Compound, Case, Functional, WF [eV]
Pt1 Te2, "indium atom occupying a platinum lattice site in a sheet, with 25% indium", BLYP, 4.60